First-principles data

| formula | symmetry | functional | quadrupole coupling size (Ga) [MHz] | highest NQR line (Ga) [MHz] |
|---|---|---|---|---|
| ZrRu$_3$Ga$_2$ | P-3m1 | r2SCAN meta-GGA | 0.380 | 0.190 |